crystal; symmetry; system; method; remark; result; lab value
Cu3Ni3Sc2; R32; -; MACE-MPA-0 (machine-learned potential); -; lowest optical-branch frequency at the BZ center (negative for an imaginary mode) 78.32 cm^-1; -
Au3Sn; Pmmn; -; MACE-MPA-0 (machine-learned potential); -; B_0 93 GPa; -
Ni7Ca3SiGe; R-3m; R-3m-ordered, unlike-pair fraction 0%; hybrid DFT (HSE06); -; calculated band gap E_g 0.00 eV; -
V5Sb4; I4/m; -; DFT (r2SCAN); -; "lattice parameter along the a axis 9.831 Å; cell length c 3.461 Å; volumetric mass density 7.365 g/cm3; average nearest-neighbour interatomic distance 2.672 Å"; a = 9.81, c = 3.5 Å (Ti5Te4 type)
Li2MgSiS4; I-42m; fixed MgLi2SiSe4 cell; hybrid DFT (HSE06); -; "calculated smallest direct gap 4.013 eV; median optical transition energy E_med 8.196 eV"; -
HfZrSnSe6; P3m1; -; DFT (PBEsol); -; calculated band gap E_g 0.00 eV; -
VNb15; Cmmm; sheared by +6.75% between the [001] and [100] axes; TASK; -; calculated band gap E_g 0.00 eV; -
Fe2UP2; P4/nmm; (001) biaxial strain, ε = +1%; DFT (PBEsol); -; lattice strain Δd/d_0 of the (001) planes -0.864 %; -
YB12; Fm-3m; -; r2SCAN+D3(BJ); -; density of states within about 0.4 eV of the Fermi energy 0.072 states/eV per atom; -
CdSnPb2Te4; R-3m; -; SevenNet-0 (machine-learned potential); -; enthalpy of formation -0.38 eV per atom; -
Ir2MnTa; Pmmm; (001) biaxial strain, ε = -0.75%; PET-OMat-S (machine-learned potential); not the ground state; "E_strain 2.173 meV per atom; average in-plane normal stress (+ tensile, − compressive) -3.205 GPa"; -
Pd2Sc; Fd-3m; -; DFT (r2SCAN); -; volumetric mass density 8.276 g/cm3; -
PtCo2Mo; I4/mmm; external pressure of 5 GPa; DFT (r2SCAN); -; V/N 13.0 Å^3/atom; -
TiCs2F2Br4; C2/m; -; DFT (PBEsol); -; median optical transition energy E_med 7.263 eV; -
MoTiZrO6; Cm; -; DFT-LDA; -; magnetic moment 0.21 Bohr magnetons per atom; -
NbGe2; I4/mmm; -; DFT (r2SCAN); -; "density of states within about 0.2 eV of the Fermi energy 0.293 states/eV per atom; avg. Fermi velocity v_F 7.377 10⁵ m/s"; -
In2Al4As3P3; P3m1; -; DFT (r2SCAN); -; "aggregate shear-wave velocity V_S 3.265 km s⁻¹; Debye temperature derived from elastic moduli 378.4 K"; -
Cd2Au2ScY; P4/mmm; -; hybrid DFT (HSE06); -; density of states within about 0.2 eV of the Fermi energy 0.312 states/eV per atom; -
MnB4; Immm; parallel spin alignment; DFT (PBEsol); -; "density of states within about 0.4 eV of the Fermi energy 0.182 states/eV per atom; spin polarization around the Fermi energy -3.56 %; maximum local spin moment 0.512 μB"; -
mu-Nb6Co7; R-3m; +1% uniaxial strain along [0001]; DFT (PBEsol); doubtful; maximum local spin moment 0.233 μB; -
Al2Fe3; Fdd2; -; OFR2; -; "spin polarization around the Fermi energy -35.20 %; maximum local spin moment 2.218 μB"; -
Sc2Pb2O5; P4/mmm; -; hybrid DFT (HSE06); -; enthalpy of formation -2.33 eV per atom; -
Cu7Ni5; P3m1; external pressure of 1.5 GPa; SOGGA; -; "density of states within about 0.4 eV of the Fermi energy 0.937 states/eV per atom; spin polarization around the Fermi energy -34.10 %; maximum local spin moment 0.457 μB"; -
BiMn2Na3O6; C2/m; external pressure of 5 GPa; PBEsol+DMFT; -; "max. long-lived d moment (PM state) 3.900 μB; largest unscreened (instantaneous) d-shell local moment 3.971 μB"; -